{"formula": "gas-phase ligand exchange Mo(CH2CHCH2)Cp(CO)2 + Al(C2H5)3 → Mo(C2H5)Cp(CO)2 + Al(CH2CHCH2)(C2H5)2", "xc": "r²SCAN-D4//ωB97X-D3(BJ)", "remark": "not checked against measurements", "ΔH_rxn at 298 K [kJ mol⁻¹]": 79.4}